LiYb2Cl5 (C2/c) was studied in r²SCAN, where its static dielectric constant equals 12.

InGaF6 (R-3) was studied in r²SCAN, where its upper limit of the phonon spectrum equals 633 1/cm, its maximum longitudinal phonon frequency at the Gamma point equals 633 1/cm, its average phonon frequency ⟨ω⟩ equals 290 1/cm, its θ_D (from mean phonon frequency) equals 557 K, its largest gap in the phonon spectrum equals 19 1/cm and its zero-point energy correction equals 54.0 meV/atom.

α-V3S was studied in r²SCAN, where its unscreened plasma frequency equals 2.0 eV, its v_F,rms equals 0.15 ×10⁶ m/s, its Allen–Dynes logarithmically averaged phonon energy equals 24 meV, its root-mean-square phonon energy ħω_2 weighted by electron–phonon coupling equals 28 meV, its λ⟨ω²⟩ equals 480 meV² and its λ-weighted median phonon energy equals 25 meV.

SnPdZr (F-43m) was studied in r²SCAN, where its powder SHG coefficient equals 127 pm/V, its maximum SHG coefficient d for parallel pump and harmonic polarizations equals 173 pm/V, its refractive index equals 4.281 and its Miller δ equals 0.024 pm/V.

Within r2SCAN + spin-orbit coupling, holes in GaNH3F3 (Aem2) (remark: The holes are so heavy that they may hop rather than move in bands, which the calculation assumes) is found to have a thermopower at 300 K for a doping level of 1e+18 cm⁻³ of 824 μV/K, a thermopower at 300 K for a doping level of 1e+19 cm⁻³ of 626 μV/K, a thermopower at 300 K for a doping level of 1e+20 cm⁻³ of 428 μV/K and a thermopower at 300 K for a doping level of 1e+21 cm⁻³ of 233 μV/K.

Within r2SCAN + spin-orbit coupling, holes in potassium tetrachloroaurate(III) (P21/c) (remark: The undoped crystal's own electrons and holes change the coefficient by 10 μV/K or more up to 10¹⁸ per cm³ at 900 K, and the second set's often at heavier doping and lower temperature too. Those values hang on the gap, and on giving electrons and holes the same relaxation time. r2SCAN usually makes a gap too narrow. HSE06 gives these bands a gap of 2.59 eV; The holes are so heavy that they may hop rather than move in bands, which the calculation assumes) is found to have a thermopower at 600 K for a doping level of 1e+18 cm⁻³ of 733 μV/K, a thermopower at 600 K for a doping level of 1e+19 cm⁻³ of 535 μV/K, a thermopower at 600 K for a doping level of 1e+20 cm⁻³ of 336 μV/K and a thermopower at 600 K for a doping level of 1e+21 cm⁻³ of 141 μV/K.

Within r2SCAN + spin-orbit coupling, Cu2Sr2S3 (C2/m) (remark: The undoped crystal's own electrons and holes change the coefficient by 10 μV/K or more up to 10¹⁸ per cm³ at 900 K, and the second set's often at heavier doping and lower temperature too. Those values hang on the gap, and on giving electrons and holes the same relaxation time. r2SCAN usually makes a gap too narrow. HSE06 gives these bands a gap of 1.84 eV) is found to have an undoped thermopower at 600 K with ∇T along the direction of best electrical conduction of -110 μV/K, an undoped thermopower at 900 K with ∇T along the direction of best electrical conduction of -39 μV/K, a Seebeck coefficient S of the undoped material at 600 K along the axis of second-highest conductivity of -965 μV/K, a Seebeck coefficient S of the undoped material at 900 K along the axis of second-highest conductivity of -683 μV/K, a Seebeck coefficient S of the undoped material at 600 K along the principal axis of lowest conductivity of -143 μV/K and a Seebeck coefficient S of the undoped material at 900 K along the principal axis of lowest conductivity of -172 μV/K.

MnSr2Si2O7 (P-421m) was studied in r2SCAN+U, where its average linear thermal expansion coefficient at 100 K equals 5.9 ×10⁻⁶ K⁻¹, its average linear thermal expansion coefficient at 200 K equals 8.5 ×10⁻⁶ K⁻¹, its average linear thermal expansion coefficient at 300 K equals 9.6 ×10⁻⁶ K⁻¹, its average linear thermal expansion coefficient at 400 K equals 10.3 ×10⁻⁶ K⁻¹, its average linear thermal expansion coefficient at 500 K equals 10.7 ×10⁻⁶ K⁻¹ and its average linear thermal expansion coefficient at 700 K equals 11.1 ×10⁻⁶ K⁻¹.

Holes in CeLi8O6 (R-3) was studied in r2SCAN + spin-orbit coupling, where its thermopower at 900 K for a doping level of 1e+18 cm⁻³ equals 843 μV/K, its thermopower at 900 K for a doping level of 1e+19 cm⁻³ equals 645 μV/K, its thermopower at 900 K for a doping level of 1e+20 cm⁻³ equals 446 μV/K and its thermopower at 900 K for a doping level of 1e+21 cm⁻³ equals 248 μV/K.

Electrons in CaSr2BaSb2O (I4mm) was studied in r2SCAN + spin-orbit coupling, where its thermopower at 600 K for a doping level of 1e+18 cm⁻³ equals -440 μV/K, its thermopower at 600 K for a doping level of 1e+19 cm⁻³ equals -248 μV/K and its thermopower at 600 K for a doping level of 1e+20 cm⁻³ equals -95 μV/K.

Within r2SCAN and r2SCAN+rVV10, In2ZnTe2Se2 (P1) (remark: signs depend on the cell's orientation) is found to have a clamped-ion electro-optic coefficient r63 of -4.28 pm/V, a clamped-ion electro-optic coefficient r52 of -4.27 pm/V, a clamped-ion electro-optic coefficient r41 of -4.13 pm/V, a clamped-ion electro-optic coefficient r43 of -0.68 pm/V, a clamped-ion electro-optic coefficient r32 of -0.69 pm/V and a clamped-ion electro-optic coefficient r42 of 0.24 pm/V.

beta-chromium oxyhydroxide (Pmn21) was studied in r2SCAN+U (remark: without LO-TO splitting), where its ω_max(Γ) equals 2439 1/cm.

MgSmRbS3 (P21/m) was studied in r2SCAN+rVV10 (remark: 4f levels left out), where its computed electronic band gap equals 3.0 eV.

Within r2SCAN+rVV10, potassium dithiomolybdate (C2/c) is found to have a K RMS displacement per axis at 0 K of 0.064 Å, a Mo RMS displacement per axis at 0 K of 0.042 Å, an O RMS displacement per axis at 0 K of 0.070 Å and a S RMS displacement per axis at 0 K of 0.063 Å.

Within r2SCAN + spin-orbit coupling, electrons in huntite-type thulium aluminum borate is found to have a thermopower at 300 K for a doping level of 1e+18 cm⁻³ of -695 μV/K, a thermopower at 300 K for a doping level of 1e+19 cm⁻³ of -497 μV/K, a thermopower at 300 K for a doping level of 1e+20 cm⁻³ of -301 μV/K and a thermopower at 300 K for a doping level of 1e+21 cm⁻³ of -120 μV/K.

YPt2B2C (I4/mmm) was studied in PBEsol + spin-orbit coupling, where its phonon energy at 50% accumulation of the 77 K electrical resistivity equals 9.7 meV.

Within r2SCAN+U, FeBa3SbO7 (I4mm) is found to have a root-mean-square displacement of oxygen along the c axis at 298 K of 0.093 Å and a 298 K rms displacement ⟨u_⊥c²⟩^(1/2) of oxygen atoms of 0.088 Å.

Within r²SCAN, zircon-type holmium arsenate (at 600 K) is found to have an a-axis lattice thermal conductivity of 5.0 W/(m·K), a lattice thermal conductivity along the b axis of 5.0 W/(m·K) and a κ_L along c of 6.2 W/(m·K).

Within HSE, chalcopyrite silver thiogallate (I-42d) is found to have an electronic contribution to the dielectric constant of 5.73, a refractive index of 2.39, a birefringence of 0.054, a sub-bandgap reflectance of 0.169 and an electronic polarisability of 12.6 Å³ per formula unit. In experiments on AgGaS2 (I-42d), the electronic permittivity is 5.7 (chalcopyrite), the refractive index is 2.4 (chalcopyrite, mid-infrared) and the size of the birefringence is 0.053 (single crystal, negative (ne < no)).

Within r2SCAN + spin-orbit coupling, holes in Pu2C3-type yttrium sesquicarbide (remark: The undoped crystal's own electrons and holes change the coefficient by 10 μV/K or more up to 10²¹ per cm³ at 300 K, up to 10²¹ at 600 K and up to 10²¹ at 900 K, and the second set's often at heavier doping and lower temperature too. Those values, of which some even have their sign reversed, hang on the overlap, and on giving electrons and holes the same relaxation time. r2SCAN can close a real gap. HSE06 gives these bands no gap) is found to have a thermopower at 900 K for a doping level of 1e+18 cm⁻³ of -20 μV/K, a thermopower at 900 K for a doping level of 1e+19 cm⁻³ of -20 μV/K, a thermopower at 900 K for a doping level of 1e+20 cm⁻³ of -17 μV/K and a thermopower at 900 K for a doping level of 1e+21 cm⁻³ of 6 μV/K.

AgNO2 (Imm2) was studied in HSE, where its electronic contribution to the dielectric constant equals 3.50, its refractive index equals 1.87, its birefringence equals 0.382, its sub-bandgap reflectance equals 0.092 and its electronic polarisability equals 5.56 Å³ per formula unit.

Within r2SCAN + spin-orbit coupling, electrons in Sn2WO5 (P21/c) is found to have a thermopower at 600 K for a doping level of 1e+18 cm⁻³ of -669 μV/K, a thermopower at 600 K for a doping level of 1e+19 cm⁻³ of -470 μV/K, a thermopower at 600 K for a doping level of 1e+20 cm⁻³ of -273 μV/K and a thermopower at 600 K for a doping level of 1e+21 cm⁻³ of -81 μV/K.

Within r²SCAN, Pt2La2O7 (Fd-3m) is found to have a La phonon band center of 141 1/cm, a Pt phonon band center of 186 1/cm and an O phonon band center of 437 1/cm.

Within r²SCAN, In2AgCuPd2Zr2 (P-4m2) is found to have an electron-phonon coupling strength of 0.36, a percentage of the electron-phonon coupling constant λ from the three lowest branches of 34 %, a SC transition temperature (Tc) of 0.00 K, a superconducting Tc from anisotropic theory of 0.00 K, a phonon-enhanced Sommerfeld coefficient of 9.1 mJ/(K² mol of formula units) and a density of states at the Fermi level for both spins of 0.36 per eV per atom.

ZnZr5Sb3 (P63/mcm) was studied in r²SCAN, where its plasma frequency along the a axis equals 2.4 eV and its plasma frequency ω_p along c equals 2.7 eV.

Cu2SiSeS2 (Imm2) (at 300 K) was studied in r²SCAN, where its median phonon MFP for thermal transport equals 150 nm, its median group velocity of heat-carrying phonons equals 2.6 km/s and its median τ of heat-carrying phonons equals 43 ps.

Within r2SCAN+U, Sc2GaVO6 (R3) is found to have a F_vib(50 K) of 68 meV/atom, a F_vib(100 K) of 67 meV/atom, a F_vib(200 K) of 61 meV/atom, a F_vib(298 K) of 47 meV/atom, a F_vib(600 K) of -31 meV/atom and a F_vib(1000 K) of -190 meV/atom.

Within r2SCAN + spin-orbit coupling, InCdPSe (R3m) (remark: The undoped crystal's own electrons and holes change the coefficient by 10 μV/K or more up to 10¹⁸ per cm³ at 900 K, and the second set's often at heavier doping and lower temperature too. Those values hang on the gap, and on giving electrons and holes the same relaxation time. r2SCAN usually makes a gap too narrow. HSE06 gives these bands a gap of 1.29 eV) is found to have a relaxation-time-normalized electrical conductivity of the undoped crystal parallel to the a axis at 600 K of 0.00042 ×10¹⁸ per Ω m s, a relaxation-time-normalized electrical conductivity of the undoped crystal parallel to the a axis at 900 K of 0.017 ×10¹⁸ per Ω m s, a conductivity-to-relaxation-time ratio (undoped, c direction, 600 K) of 0.00037 ×10¹⁸ per Ω m s and a conductivity-to-relaxation-time ratio (undoped, c direction, 900 K) of 0.015 ×10¹⁸ per Ω m s.

Within HSE, sekaninaite (Al4Fe2Si5O18) is found to have an electronic contribution to the dielectric constant of 2.38, a refractive index of 1.54, a birefringence of 0.016, a sub-bandgap reflectance of 0.046 and an electronic polarisability of 29.8 Å³ per formula unit. In experiments on it, the refractive index is 1.57 (sekaninaite, orthorhombic, at 589 nm).

Within r2SCAN+rVV10, ordered CdSe0.2S0.8 (R3m) is found to have a percentage lattice strain Δa/a at 1% volume dilatation of 0.34 and a relative change in cell parameter c (%) for a relative volume change of 1% of 0.33.

Within r2SCAN + spin-orbit coupling, electrons in NASICON-type calcium titanium phosphate (remark: The electrons are so heavy that they may hop rather than move in bands, which the calculation assumes) is found to have a thermopower at 600 K for a doping level of 1e+18 cm⁻³ of -848 μV/K, a thermopower at 600 K for a doping level of 1e+19 cm⁻³ of -650 μV/K, a thermopower at 600 K for a doping level of 1e+20 cm⁻³ of -452 μV/K and a thermopower at 600 K for a doping level of 1e+21 cm⁻³ of -252 μV/K.

Holes in BaTe3O8 (C2/c) was studied in HSE06 + spin-orbit coupling, where its thermopower at 900 K for a doping level of 1e+18 cm⁻³ equals 765 μV/K, its thermopower at 900 K for a doping level of 1e+19 cm⁻³ equals 567 μV/K, its thermopower at 900 K for a doping level of 1e+20 cm⁻³ equals 368 μV/K and its thermopower at 900 K for a doping level of 1e+21 cm⁻³ equals 170 μV/K.